Simulation summary

MnTiNbN₂ in P4/nmm, #129
functional: r2SCAN meta-GGA
density: 6.89 g/cm3
energy relative to the most stable decomposition products: 80 meV/atom
energy of cohesion: 6.02 eV/atom
DOS(EF): 0.40 per eV per atom

Fe₅N in C2/m, #12
functional: r2SCAN meta-GGA
E_form: 0.0 eV/atom